{"formula": "NiSe2", "sg": "P-3m1", "case": "+2.4% biaxial strain in the (0001) plane", "xc": "HSE06+D3(BJ)", "lowest ω_opt(Γ) (< 0 if imaginary) [cm-1]": 122.8}
{"formula": "C₂TaW₂", "sg": "Immm", "xc": "r²SCAN+D3(BJ)", "volume [Å³/atom]": 11.9}